First-principles data

## K1 Mn1 O2 (No. 59), transition: Néel
r²SCAN+U+rVV10 fit to orders, Monte Carlo results
Néel temperature by the fit to orders: 77 K

## CoSiP (Pmn2$_1$, no. 31)
DFT (PBE) results
energy of formation: -0.41 eV per atom

## TaCu$_2$PN$_4$ (I-4, no. 82)
HSE06 hybrid DFT results
calculated least direct gap: 2.64 eV

## Ta$_2$SrO$_6$ (P-3, no. 147)
DFT (PBE) results
calculated least direct gap: 4.41 eV
lab value: Ta2SrO6 (orthorhombic, Pnma): band gap = 4.4 eV